| crystal | case | method | remark | result |
|---|---|---|---|---|
| a C dangling bond (backed by three Si) near the interface of SiO2 on the polar faces of 4H-SiC | 0.8 Å into the 4H-SiC from interface 2, the C face, (000-1), of 4H-SiC against SiO2, total charge 0, reaction: C-H + H2O → C-OH + H2 | DFT (r2SCAN) | one path at one site in one model; not checked against measurements | ETS − EFS 3.67 eV |
| the gas-phase dissociative ionization e⁻ + Ir(CO)(PF3) → Ir(PF3) + CO⁺ + 2 e⁻ | - | B2GP-PLYP-D3(BJ)//ωB97X-D3(BJ) | not checked against measurements | 0 K thermochemical threshold energy 16.09 eV |
| amorphous In-Ga-Zn oxide (In:Ga:Zn = 2:2:1) | O atom (bonded to 1 In and 2 Ga; 3.23 Å from the defect) at interstitial H (charge -1; as a hydroxyl; nearest metals Ga at 2.7 Å, Zn at 2.7 Å, In at 2.9 Å, In at 2.9 Å and In at 3.1 Å) | HSE06 on r2SCAN geometries | such values missed their lab check; a learned potential made the glass; metals trap two of the electrons, and in HSE06 such forms are almost never as stable as charge +1 | ¹⁷O quadrupolar coupling constant C_Q 5.57 MHz |
| amorphous SiO2 with 4.1 OH per nm² | band of the O-H stretch of OH bonded to Si (one mode per cell) at the reacting site after the step O-H* + SiH3(NiPr2) → O-SiH3* + HNiPr2, 1.5 nm² cell | DFT (PBEsol) | not checked against measurements; one small patch, and a learned potential made the glass; the product may have lower forms | infrared intensity per cell for polarization perpendicular to the surface 11 km/mol |
| gas-phase dissociation ZrCl4(py)⁻ → ZrCl3(py) + Cl⁻ | py: pyridine | ωB97M-V//ωB97X-D3(BJ) | not checked against measurements | 0 K dissociation energy 2.50 eV |
| F⁻-induced scission of the Hf–O bond of HfF3-OSi(OH)3 (a model cluster for Hf silicate) in water | 3 additional explicit water molecules, 1 M etchant, pathway in which the metal first binds the incoming group | ωB97M-V/SMD//B3LYP-D4 | this method missed its lab check; no saddle was found, so a constrained structure stands in for it; includes the metal's uptake of water; the metal may hold too few waters; forms with a further bridge, which can be much lower, were left out | TS3 free energy vs. free reactants (Hf-O bond rupture, 25 °C) -63.4 kJ mol⁻¹ |
| Ti in place of one Si atom 2.8 Å below the Si/Ti-terminated C54-TiSi2(131) surface | axes a < b < c | rev-vdW-DF2 | - | vertical position of Ti above the clean surface's outermost atoms -2.95 Å; deviation of the titanium atom from the regular lattice position 0.21 Å; distance between Ti and the closest Si atom 2.60 Å; Ti-to-nearest-Ti distance 2.63 Å; Bader effective charge of Ti 0.88 e; max. host atom displacement 0.19 Å |
| α-Al2O3 | Ga_Al | DD-RSH-CAM | this charge state isn't settled | distance between Ga and its nearest neighbor O in the +2 charge state 1.79 Å; off-center distance of the Ga dopant, charge state +2 0.29 Å; distance between Ga and its nearest neighbor O in the +1 charge state 1.82 Å; off-center distance of the Ga dopant, charge state +1 0.19 Å; distance between Ga and its nearest neighbor O in the -2 charge state 2.10 Å; off-center distance of the Ga dopant, charge state -2 0.51 Å |